Calculated properties

Task: estimate the DFT-r2SCAN result for Na2ZnGeO4 in Pc, monoclinic.
Answer: density ρ 3.89 g cm⁻³, energy relative to competing phases -20 meV atom⁻¹ and cohesive energy of the solid 4.25 eV per atom

In the lab, MgTe (phase not stated) shows a density of 3.86 g/cm³ (hexagonal) and a cohesive energy of 2.86 eV per atom (heats of formation).
Task: estimate the r²SCAN+rVV10 result for zinc-blende magnesium telluride.
Answer: density ρ 3.78 g cm⁻³, energy relative to competing phases -492 meV atom⁻¹ and cohesive energy of the solid 3.19 eV per atom